Task: estimate the GGA-PBEsol result for a neutral Ba vacancy (3-fold site) in monoclinic Ba2OFAt (space group C2/m, No. 12) (periodic cell with 30 atoms) (remark: doubtful: the moment doesn't fit the electron count, so bands are partly filled on this k-mesh).
Answer: total spin magnetic moment of the cell 1.518 μB and maximum spin magnetic moment on a single atom 0.369 μB

Q: What does r²SCAN give for a hexagonal SrPdSb(11-20) slab (space group P-6m2, No. 187) (6.8 Å thick)?
A: The mean NN distance is 2.833 Å, the film thickness (nucleus to nucleus) is 4.830 Å and the shortest nearest-neighbor distance is 2.565 Å.